DFT results

| formula | space group | case | theory | calculated direct gap E<sub>g</sub>,dir [eV] | experiment |
|---|---|---|---|---|---|
| TiSn2S2Se4 | C2/m | - | HISS | 1.458 | - |
| WAlO4 | C2/m | (110) surface, 4.8 Å film | DFT-r2SCAN | 1.299 | - |
| HgAg<sub>2</sub>GeSe<sub>2</sub>Te<sub>2</sub> (110) surface | #42 | 15.3 Å thin film | GAM | 0.796 | - |
| CaSrNI (11-20) surface | #166 | 5.8 Å thin film | HISS | 1.475 | - |
| rh-In<sub>2</sub>O<sub>3</sub> | - | - | WC | 0.975 | In2O3 (bixbyite, Ia-3): band gap 2.9 eV (direct) |
| ordered Hf<sub>0.75</sub>Ti<sub>0.25</sub>S<sub>0.5</sub>Se<sub>1.5</sub> | #5 | sheet, 2-layer stack | HSEsol | 0.843 | - |
| Hg<sub>3</sub>S<sub>2</sub>Se (11-20) surface | #156 | 6.3 Å thin film | WC | 1.192 | - |
| SnIn<sub>2</sub>Br<sub>2</sub>I<sub>2</sub> (010) surface | #12 | 10.8 Å thin film | DFT-HSE06 | 1.584 | - |